First-principles data

Q: What does PBEsol give for Rb2MnF5 [P4/mmm] (remark: doubtful: the gap is so narrow that the bands may be crossed or inverted)?
A: The theoretical E<sub>gap</sub> is 0.02 eV.

Task: estimate the B3PW91 result for K3LuH2F4 [C2/m] (on the lattice of K3ScH2F4).
Answer: theoretical E<sub>gap</sub> 6.12 eV

Task: estimate the HSE06 result for NaBaLaBr<sub>6</sub> (sodium barium lanthanum bromide) [P3] (biaxially strained by +1% in the (0001) plane, cell otherwise fixed).
Answer: theoretical E<sub>gap</sub> 5.18 eV

Q: What does PBEsol give for LaLuN<sub>2</sub> (lanthanum lutetium nitride) [P4/mmm]?
A: The theoretical E<sub>gap</sub> is 0.00 eV.